{"compound": "(-111) face of bare monoclinic HfO2", "system": "ordered monolayer of the carboxylic acid C13H10O2 (R-COOH → RCOO* + H*, R = biphenyl-4-yl, H* on a surface anion), 2-molecule cell, 4.58 molecules/nm²", "method": "rev-vdW-DF2", "mean number of adsorbate–substrate bonds [per molecule]": 1.5, "average O–Hf bond length (molecule–surface) [Å]": 2.19}
{"compound": "(100) face of bare copper", "system": "ordered monolayer of the phosphonic acid C12H11O3P (R-PO(OH)2 → RPO3H* + ½ H2, R = biphenyl-4-yl), 2-molecule cell, 5.26 molecules/nm²", "method": "rev-vdW-DF2", "remark": "a proton has passed between the heads, so the equation gives their average form", "mean number of adsorbate–substrate bonds [per molecule]": 3, "average O–Cu bond length (molecule–surface) [Å]": 2.13}
{"compound": "hydroxylated α-Al2O3(0001), with 15.3 bridging OH per nm²", "system": "ordered monolayer of the silanetriol C2H8O3Si (O-H* + R-Si(OH)3 → O-Si(OH)2R* + H2O, R = ethyl), 5.11 molecules per nm², 1 per cell", "method": "rev-vdW-DF2", "remark": "the silanes aren't cross-linked", "mean number of adsorbate–substrate bonds [per molecule]": 1, "adsorbate–substrate bond distance r(Si–O) [Å]": 1.66}
{"compound": "(0001) face of bare ruthenium", "system": "ordered monolayer of the phosphonic acid C12H11O3P (R-PO(OH)2 → RPO3H* + ½ H2, R = biphenyl-4-yl), 2-molecule cell, 4.54 molecules/nm²", "method": "rev-vdW-DF2", "mean number of adsorbate–substrate bonds [per molecule]": 3, "average O–Ru bond length (molecule–surface) [Å]": 2.23}
{"compound": "(110) face of bare tungsten", "system": "ordered monolayer of the thiol C12H10S (R-SH → RS* + ½ H2, R = biphenyl-4-yl), 2-molecule cell, 4.04 molecules/nm²", "method": "rev-vdW-DF2", "mean number of adsorbate–substrate bonds [per molecule]": 3.5, "average S–W bond length (molecule–surface) [Å]": 2.59}
{"compound": "clean TiN(100) surface", "system": "ordered monolayer of the phosphonic acid C12H11O3P (R-PO(OH)2 → RPO3H* + ½ H2, R = biphenyl-4-yl), 2-molecule cell, 3.2 molecules/nm²", "method": "rev-vdW-DF2", "mean number of adsorbate–substrate bonds [per molecule]": 2, "average O–Ti bond length (molecule–surface) [Å]": 2.08}
{"compound": "H/Si(111) (1 ML, on-top sites)", "system": "ordered monolayer of the alkene C8H8 (Si-H* + R-CH=CH2 → Si-CH2CH2R*, R = phenyl), 2-molecule cell, 3.91 molecules/nm²", "method": "rev-vdW-DF2", "mean number of adsorbate–substrate bonds [per molecule]": 1, "average C–Si bond length (molecule–surface) [Å]": 1.92}